## gaseous ZrCl3(NHMe2), name: trichloro(dimethylamine)zirconium
ωB97M-V//ωB97X-D3(BJ) results
remark: not checked against measurements; a ground state's spin is unsure; spin-contaminated
adiabatic electron affinity: 0.79 eV

## gaseous CH3CHCH
ωB97M-V//ωB97X-D3(BJ) results
remark: not checked against measurements
adiabatic electron affinity: 0.77 eV